Crystal & Case & Theory & Remark & Result \\
\hline
PH$_{3}$ adsorbed on the clean Al(111) surface & molecular adsorbate, areal density 0.91 nm⁻² & r²SCAN+rVV10 & some Bader basins are ill defined & net Bader charge of the adsorbate -0.13 e \\
BuSH adsorbed on bare Ge(100), with buckled dimers (p(2×2)) & molecular adsorbate, areal density 0.78 nm⁻² & r²SCAN+rVV10 & - & net Bader charge of the adsorbate 0.13 e; shift in the local vacuum level above the surface upon adsorption -0.70 eV \\
Hf(NEtMe)4 adsorbed on amorphous Al2O3 with 7.2 OH per nm² & molecular adsorbate, areal density 0.45 nm⁻² & r²SCAN+rVV10 & one small patch, and a learned potential made the glass; the surface is metastable, as it has a lower form; at best metastable, as a reacted form is lower in r2SCAN+rVV10 & net Bader charge of the adsorbate 0.04 e; shift in the local vacuum level above the surface upon adsorption -0.46 eV \\
H$_{2}$* on Ru(0001) at an acac precoverage of 1.9 nm⁻² & 1.59 nm² cell, acac: acetylacetonate & rev-vdW-DF2 & an adsorbed state may be short-lived & net Bader charge of the adsorbate -0.05 e; work function shift upon adsorption 0.04 eV; highest harmonic vibrational frequency of the adsorbate 2267 cm-1 \\
CH3CHCH adsorbed on W(110) & - & rev-vdW-DF2 & some starts fell apart, so it may be short-lived & net Bader charge of the adsorbate -1.04 e; adsorption-induced work function shift Δφ for a surface area of 1.14 nm² per adsorbate -0.43 eV; highest harmonic vibrational frequency of the adsorbate 3012 cm-1 \\
SiMe3Cl adsorbed on hydroxylated monoclinic HfO2(-111), with 2.3 terminal OH and 2.3 bridging OH per nm² & molecular adsorbate, areal density 0.76 nm⁻² & r²SCAN+rVV10 & at best metastable, as a reacted form is lower in r2SCAN+rVV10 & net Bader charge of the adsorbate 0.04 e; shift in the local vacuum level above the surface upon adsorption -0.68 eV \\
NH2 adsorbed on Ir(111), with a quarter layer of O in fcc hollows (2×2) & coverage 0.98 per nm², intact & r²SCAN+rVV10 & - & net Bader charge of the adsorbate -0.17 e; Δφ upon adsorption -0.56 eV; unsigned net spin moment of the adsorbate by Hirshfeld population analysis 0.00 Bohr magnetons \\
N$_{2}$O adsorbed on the clean Ta(110) surface & molecular adsorbate, areal density 0.81 nm⁻² & r²SCAN+rVV10 & at best metastable, as a reacted form is lower in r2SCAN+rVV10 & net Bader charge of the adsorbate -2.03 e; Δφ upon adsorption 0.08 eV \\